Simulation summary

Formula, Symmetry, System, Functional, Remark, Result
one W atom on free-standing monolayer h-BN with a single B vacancy, -, -, rev-vdW-DF2 on r2SCAN+rVV10 geometries, the same calculation in r2SCAN+rVV10 missed its lab check, "maximum binding energy over all sites, relative to the free atom (positive = bound) 10.79 eV; transition-state energy relative to the isolated atom, for passage through the sheet -9.55 eV; ΔE_min (ref. adatom on pristine sheet) -10.44 eV; energy at the top of the pass-through path measured from the adatom state on the pristine monolayer -9.20 eV"
Si0.5Ge0.5(100) 2×1 with a single H bonded to each dimer atom, -, "etch step (*Ge)2(*SiH)GeH + HF(g) → (*Ge)2(*SiH)GeF + H2(g) (HF replacing H), lateral cell area of 1.22 nm²", transition-state theory on HSE06-D3(BJ)//r2SCAN+rVV10, r2SCAN+rVV10 missed its lab check on barriers; a lower path may exist; one random arrangement of the alloy, "log10 of the rate in s⁻¹ at which a free site reacts over the barrier with the gas at 1 Torr, 25 °C -19.4; log10 of the rate in s⁻¹ at which a free site reacts over the barrier with the gas at 1 Torr, 250 °C -9.5; log10 of the rate in s⁻¹ at which a free site reacts over the barrier with the gas at 1 Torr, 600 °C -4.1; log10 of the first-order rate constant in s⁻¹ for reaction of the adsorbed reactant at 25 °C -13.2; log10 of the first-order rate constant in s⁻¹ for reaction of the adsorbed reactant at 250 °C -2.2"
single Ru adatom on Mo(110) with Cr in a quarter of its top layer, -, -, r2SCAN+rVV10, not checked against measurements; the added element's arrangement is assumed, adatom migration barrier for hopping in the most favourable direction 0.674 eV; activation barrier for atomic exchange between the adatom and the surface layer 2.127 eV
adsorbed CH3Br on the Al-terminated γ-TiAl(110) surface, -, -, detailed balance with unit sticking on optB88-vdW//rev-vdW-DF2, the same calculation in rev-vdW-DF2 missed its lab check on binding energies, log10 k_des (s⁻¹) at 200 °C 10.8; log10 k_des (s⁻¹) at 300 °C 11.3; log10 k_des (s⁻¹) at 400 °C 11.7
Cu adatom on pseudomorphic 2 ML Re/Ru(0001), -, -, transition-state theory on RPBE with r2SCAN+rVV10's prefactor, "not checked against measurements; the added element's arrangement is assumed; only a scale, as the barrier is under 3 kT", "surface-diffusion hop rate per path, lowest-barrier direction, 250 °C 1.2e+11 s⁻¹; surface-diffusion hop rate per path, lowest-barrier direction, 400 °C 2.2e+11 s⁻¹"
an O vacancy with added F near the interface of amorphous SiO2 on amorphous InGaZnO4, -, 3.3 Å into the amorphous InGaZnO4 from interface 1, DFT (r2SCAN), one site in one model; includes a wider rearrangement of the stack; a lower structure may be missing; not checked against measurements, "binding energy of F relative to a free F atom (positive if bound), Fermi level at the VBM of amorphous InGaZnO4 3.36 eV; E_bind of F (isolated-atom reference, positive = stable against loss of the atom), EF at mid-gap of amorphous InGaZnO4 4.12 eV; energy gain on capture of a free F atom (positive if bound), Fermi level at the a-InGaZnO4 conduction band minimum 4.87 eV"
interstitial H near the SiO2/Si(111) interface, -, "site in a-SiO2 at 0.1 Å from interface no. 2, coordinated by 2 Si in the +1 state and by 1 Si in the -1 state", HISS, one site in one model; the same calculation in HSE06 missed its lab check, "trap energy ET − EV for the +1/-1 transition, referenced to the Si valence band 1.15 eV"
amorphous SiO2 surface with an OH density of 4.1 nm⁻², -, "reaction O-[C5H13O2Si]* + HfCp2Me2 → O-Hf(C5H5)2Me* + [C5H13O2Si]Me (HfCp2Me2 = bis(cyclopentadienyl)dimethylhafnium) at a full inhibitor layer of trimethoxy(propyl)silane (bound by Si(nPr)(OMe)3 + H* → SiC5H13O2* + CH4O; 2.8 per nm²), less one molecule per cell,, 1.45 nm² periodic slab, gas held at 10 Pa", transition-state theory on optB88-vdW//r2SCAN+rVV10, "not checked against measurements; a higher saddle may lie on the way; from a constrained structure, not a true saddle; one patch of a glass that a learned potential made; the slab has a lower form; with estimated vibrations", "common logarithm of the forward reaction rate coefficient (per second, from the adsorbed state) at 250 °C -12.8"
Rh, Fm-3m, "vacancy-mediated migration of W, Rh-site substitutional–vacancy pair, vacancy also on the Rh site", RPBE on r2SCAN geometries, the same calculation in r2SCAN missed its lab check on differences between solutes, "activation energy for diffusion including vacancy formation, thermal equilibrium vacancies 3.89 eV; Q at fixed vacancy concentration 2.13 eV"
C at the coincidence-lattice interface between Ir(111) and Si-terminated 3C-SiC(111), -, "one solute atom per 0.77 nm², with SiC strained 1.9% and 1.9% to fit a 4:3 surface-cell match at 30° rotation", DFT (r2SCAN), "not checked against measurements; an idealized interface, with no sites tried inside the SiC; the conductor would break within itself first; includes a transfer of charge that parted faces wouldn't have", "bulk-to-free-surface segregation energy of an interstitial solute, bulk Ir to SiC fracture surface (negative ⇒ segregation favoured) -1.82 eV"
gas-phase ion-pair formation e⁻ + MgH(NHMe) → MgH⁻ + NHMe⁺ (rearranged) + e⁻, -, -, PBE0-D3(BJ)//ωB97X-D3(BJ), not checked against measurements, thermochemical onset at 0 K 8.29 eV
hexagonal La2O3, P-3m1, "Zr on La's site, net spin 1 μB at charge 0 and 0 μB at charge -1", HISS + one-dimensional multiphonon theory with HSE06 coupling, "such values missed their lab check badly, and real capture can be far faster", "direct non-radiative multiphonon capture cross-section for electrons at 300 K, defect initially in charge state 0 7.4e-15 cm²"